Computed values

FeTiF$_6$ (P-1, no. 2) | HSE06 (remark: not the ground state; doubtful) | calculated bandgap energy 1.5 eV
Ag$_2$AsS$_3$ (Imm2, no. 44), -4.5% (100) biaxial strain | PBEsol (remark: without LO-TO splitting) | highest Γ-point phonon frequency 378 cm-1
Mg2Zn2Se3Te (R3m) | PET-OMAD-S (machine-learned potential) | Hill shear modulus 15.70 GPa | E$_{Hill}$ 42.61 GPa | single-crystal elastic constant C11 77.21 GPa | single-crystal elastic constant C12 38.68 GPa | single-crystal elastic constant C13 33.37 GPa | single-crystal elastic constant C33 80.16 GPa
Heusler YPd$_2$Sn, at 10 gigapascals | HSEsol | lowest ω$_{opt}$(Γ) (< 0 if imaginary) 83.09 cm-1
NaGeAs (P3m1) | PBEsol+D3 | incompressibility 39 GPa
TlSnBr$_3$ (R-3, no. 148) | r2SCAN0 | calculated smallest direct gap 4.004 eV
Al$_2$S$_2$Se (Cc, no. 9), in the Ga$_2$S$_2$Se lattice | HSE06 | calculated bandgap energy 3.9 eV
Li2H4O2BrI (Pmm2), +1% uniaxial strain along [001], other dimensions held | PBEsol | energy relative to the unstrained structure 0.068 meV per atom | uniaxial stress σ (positive in tension) 0.482 GPa